First-principles data

r2SCAN+rVV10 predicts that C14H17IO3 (P-1) has a d$_{NN}$(C–H) of 1.08 Å, a d$_{NN}$(C–O) of 1.21 Å, a nearest-neighbour C–C distance of 1.34 Å and a d$_{NN}$(C–I) of 2.11 Å.
r2SCAN meta-GGA predicts that hexagonal NiFePaH$_6$ (P$\bar{6}$m2) has a d$_{NN}$(Fe–H) of 1.64 Å, a d$_{NN}$(Ni–H) of 1.66 Å and a d$_{NN}$(Pa–H) of 2.39 Å.
r2SCAN meta-GGA gives hexagonal CuCo$_6$P$_4$ (P$\bar{6}$m2) a d$_{NN}$(Co–P) of 2.14 Å and a d$_{NN}$(Cu–P) of 2.62 Å.
r2SCAN meta-GGA predicts that orthorhombic TaNd$_3$O$_7$ (C222$_1$) has a d$_{NN}$(Ta–O) of 1.93 Å and a d$_{NN}$(Nd–O) of 2.31 Å.
r2SCAN meta-GGA predicts that monoclinic Ti$_2$CuBa$_3$O$_8$ (C2/m) has a d$_{NN}$(Ti–O) of 1.77 Å, a d$_{NN}$(Cu–O) of 1.92 Å and a d$_{NN}$(Ba–O) of 2.48 Å.
r2SCAN meta-GGA gives orthorhombic ZnV$_{12}$Ge$_3$ (Pmmm) a nearest-neighbour V–V distance of 2.36 Å, a d$_{NN}$(V–Ge) of 2.63 Å and a d$_{NN}$(V–Zn) of 2.66 Å.
r2SCAN+rVV10 predicts that orthorhombic FrH$_2$I (Pmmn) has a nearest-neighbour H–H distance of 0.75 Å, a d$_{NN}$(H–I) of 3.12 Å and a d$_{NN}$(Fr–H) of 3.32 Å.
r2SCAN+rVV10 gives tetragonal In$_2$FeS$_4$ (I$\bar{4}$2m) a d$_{NN}$(Fe–S) of 2.32 Å and a d$_{NN}$(In–S) of 2.48 Å.